Calculated properties

With r2SCAN, we obtain for a rhenium-for-molybdenum substitution in molybdenite (MoS2) (P63/mmc) (net magnetization 0 μB (q = +1), 1 μB (q = 0)) (remark: such values missed their lab check) a reorganization energy in charge state +1, from the optimized geometry of charge state 0 of 0.20 eV, a Huang–Rhys factor in charge state +1, starting from the geometry of charge state 0 of 10, a 1D effective phonon energy ħΩ, charge +1, +1/0 CCD of 20 meV, a 1D effective phonon energy ħΩ, charge 0, +1/0 CCD of 17 meV and an emission linewidth at 0 K for hole capture by the 0 charge state of 0.16 eV.

Calculations on a surface Hf atom (bonded to 6 O, and to O of the adsorbate; 1.3 Å below the adsorbate-free surface's top heavy atom) beside intact adsorbed H2O2 on clean m-HfO2(-111) (at a coverage of 0.76/nm²) with r2SCAN ΔSCF on r2SCAN+rVV10 geometries (remark: its lab check passed, but had no case like this; at best metastable, as a reacted form is lower; less sure for a transition metal in a compound) yield a Hf 4f7/2 binding energy shift relative to the substrate peak of 0.02 eV, a Hf 4f7/2 XPS shift due to initial-state effects, measured from the substrate's own peak of -0.08 eV and a final-state (screening) contribution to the Hf 4f7/2 binding energy shift from the substrate line of 0.10 eV.